DFT results

crystal  space group  system  functional  lowest optical phonon at the zone centre (negative if imaginary) [cm⁻¹]
CsK  Pm-3m  -2% biaxial strain in the (001) plane  PET-OMat-S (machine-learned potential)  46.67